Computed values

Hf2 S2 Se4 Ti1 [P-1]
functional: optB88-vdW
remark: doubtful: it includes the strain energy of another functional's geometry
Hf2TiSe6–Hf2TiS6 mixing energy (R-3 endmembers as reference): 1.561 meV/atom